First-principles data

At the rev-vdW-DF2 level, the band of the symmetric Si-Cl stretch of Cl bonded to Si (mixed with the Si-Si stretch of SiH bonded to two Cl and Si; one mode per cell) at the reacting site after the step SiH2Cl2(g) → SiHCl2* + H* (at the two atoms of one dimer (bare Si and bare Si)) on clean Si(001)-2×1 (2.4 nm² cell) (remark: not checked against measurements; the product may have lower forms) shows an IR intensity per cell with the field normal to the surface of 21 km/mol.